Computed values

BiInSb2S6 in Cm was studied in r2SCAN+D3(BJ), where its shortest S–neighbor distance in the first coordination shell equals 2.486 angstrom and its longest S bond length in the first coordination shell equals 3.152 angstrom.
Within DFT-r2SCAN, ordered CuAlS1.5Te0.5 in C2, monoclinic is found to have a shortest S–neighbor distance in the first coordination shell of 2.275 angstrom and a longest S bond length in the first coordination shell of 2.343 angstrom.